First-principles data

Within PBE0-D3(BJ)//ωB97X-D3(BJ), the gas-phase dissociative ionization e⁻ + GeMe2Et → GeMeEt + CH3⁺ + 2 e⁻ (remark: not checked against measurements) is found to have a reaction threshold energy from thermochemistry at 0 K of 12.12 eV.
Within ωB97M-V//ωB97X-D3(BJ), the gas-phase dissociative ionization e⁻ + SiH2FBr → SiH2Br + F⁺ + 2 e⁻ (remark: not checked against measurements) is found to have a reaction threshold energy from thermochemistry at 0 K of 23.96 eV.
Within PBE0-D3(BJ)//ωB97X-D3(BJ), electron ionization of gaseous SeH(SiH3) with neutral loss of SeH to leave SiH3⁺ and 2 free electrons (remark: not checked against measurements) is found to have a reaction threshold energy from thermochemistry at 0 K of 11.40 eV.
Within r2SCAN-D4//ωB97X-D3(BJ), dissociative electron attachment to gas-phase W(OH) giving OH⁻ and W (remark: not checked against measurements; includes a large, rough spin-orbit shift; a ground state's spin is unsure) is found to have a reaction threshold energy from thermochemistry at 0 K of 2.41 eV.
the gas-phase dissociative electron attachment e⁻ + GeHMe → GeH + CH3⁻ was studied in CCSD(T)//ωB97X-D3(BJ) (remark: not checked against measurements), where its reaction threshold energy from thermochemistry at 0 K equals 2.63 eV.
Within CCSD(T)//ωB97X-D3(BJ), the appearance of Cl⁺ from gaseous ReO3Cl under electron impact (co-products: ReO3 + 2 e⁻) (remark: not checked against measurements; some of this molecule's thresholds have a large triples correction) is found to have a reaction threshold energy from thermochemistry at 0 K of 17.05 eV.
Within CCSD(T)//ωB97X-D3(BJ), the gas-phase dissociative electron attachment e⁻ + SiMeCl3 → SiMeCl2 + Cl⁻ (remark: not checked against measurements) is found to have a reaction threshold energy from thermochemistry at 0 K of 1.28 eV.
Within CCSD(T)//ωB97X-D3(BJ), the appearance of Cl⁺ from gaseous LaHCl2 under electron impact (co-products: LaHCl + 2 e⁻) (remark: not checked against measurements) is found to have a reaction threshold energy from thermochemistry at 0 K of 18.20 eV.
Within CCSD(T)//ωB97X-D3(BJ), the gas-phase dissociative ionization e⁻ + As(SH)2 → As(SH) + SH⁺ + 2 e⁻ (remark: not checked against measurements) is found to have a reaction threshold energy from thermochemistry at 0 K of 12.82 eV.
electron-impact ion-pair formation from gas-phase SnH2Cl giving rearranged SnHCl⁺ and H⁻ was studied in PBE0-D3(BJ)//ωB97X-D3(BJ) (remark: not checked against measurements), where its reaction threshold energy from thermochemistry at 0 K equals 9.49 eV.
NO⁻ formation from W(CO)2(NO) by gas-phase DEA with loss of neutral W(CO)2 was studied in B2GP-PLYP-D3(BJ)//ωB97X-D3(BJ) (remark: not checked against measurements; spin-contaminated), where its reaction threshold energy from thermochemistry at 0 K equals 3.42 eV.
the gas-phase dissociative ionization e⁻ + Si(allyl)Cl3 → Si(allyl)Cl2 + Cl⁺ + 2 e⁻ was studied in r2SCAN-D4//ωB97X-D3(BJ) (remark: not checked against measurements), where its reaction threshold energy from thermochemistry at 0 K equals 17.67 eV.
Within CCSD(T)//ωB97X-D3(BJ), the BH2(CO)⁺ + H + 2e⁻ channel in electron ionization of gaseous BH3(CO) (remark: not checked against measurements) is found to have a reaction threshold energy from thermochemistry at 0 K of 11.79 eV.
the SeF3⁺ + F + 2e⁻ channel in electron ionization of gaseous SeF4 was studied in ωB97M-V//ωB97X-D3(BJ) (remark: not checked against measurements), where its reaction threshold energy from thermochemistry at 0 K equals 12.63 eV.
the gas-phase dissociative electron attachment e⁻ + WOCl4(NCMe) → WCl4(NCMe) + O⁻ (NCMe: acetonitrile) was studied in PBE0-D3(BJ)//ωB97X-D3(BJ) (remark: not checked against measurements), where its reaction threshold energy from thermochemistry at 0 K equals 4.21 eV.
the gas-phase dissociative ionization e⁻ + TaCl3(OiPr) → TaCl2(OiPr)⁺ + Cl + 2 e⁻ was studied in ωB97M-V//ωB97X-D3(BJ) (remark: not checked against measurements), where its reaction threshold energy from thermochemistry at 0 K equals 11.05 eV.